Simulation summary

Within B3LYP-D4/C-PCM, the first transition state in the aqueous cleavage of the Sn-N bond of Sn(OH)3-NHSn(OH)3 (a cluster model of the oxidised surface of a nitride of Sn) by HCl (3 further explicit waters, etchant at 1 mol/L, its parts already together, a path on which the metal first binds the new group; at this point: Sn-Cl forms) is found to have a Sn-N distance (bond to the leaving group) of 2.139 Å, a magnitude of the imaginary frequency of 62 cm-1, a Sn-Cl distance (forming bond) of 3.350 Å and an angle between the forming bond and the bond to the leaving group of 142 degrees.
aqueous Sn(OH)3-NHSn(OH)3 (before any attack on the bond shown by the dash) was studied in B3LYP-D4/C-PCM, where its Sn-N distance (bond to the leaving group) equals 2.005 Å.
Within ωB97X-D3(BJ), gaseous Sn(NH2)⁺ (singlet, cation of: amidotin) is found to have a Sn-N distance of 1.953 Å.
gaseous Sn(NMe2)4 (name: tetrakis(dimethylamido)tin (TDMASn)) was studied in ωB97X-D3(BJ), where its Sn-N distance (center to ligand) equals 2.011 Å, its smallest N-Sn-N angle equals 105 degrees and its largest N-Sn-N angle equals 118 degrees.
gaseous Sn(hmds)2 (hmds: bis(trimethylsilyl)amido) was studied in PBE0-D3(BJ), where its Sn-N distance (centre to ligand) equals 2.086 Å, its intrinsic atomic orbital charge on the central Sn equals 0.81 e and its Bader charge on the central Sn equals 1.20 e.